Within r2SCAN+rVV10, a surface Cu atom (bonded to 9 Cu, and to Br and Hf of the adsorbate; 0.1 Å above the adsorbate-free surface's top heavy atom; one of 2 alike) beside intact adsorbed HfBr4 on adsorbate-free Cu(111) (adsorption density 1.14 nm⁻²) is found to have a shortest bond length Cu-Cu of 2.52 Å, a longest bond length Cu-Cu of 2.63 Å, a bond length Cu-Br (to the adsorbate) of 2.61 Å and a bond length Cu-Hf (to the adsorbate) of 3.23 Å.